[r²SCAN] orthorhombic AlSbO4 (space group Cmmm, no. 65): electrons per atom (filled shells, O 2p) = 5.1, band centre from the valence band top (filled shells, O 2p) = -3.11 eV
[r²SCAN] tetragonal V4Rh4Pt5 (space group I4/m, no. 87): electrons per atom (filled shells, V 3d) = 3.8, band centre from the Fermi level (filled shells, V 3d) = -2.31 eV, electrons per atom (filled shells, Rh 4d) = 8.2, band centre from the Fermi level (filled shells, Rh 4d) = -2.91 eV, electrons per atom (filled shells, Pt 5d) = 8.9, band centre from the Fermi level (filled shells, Pt 5d) = -4.22 eV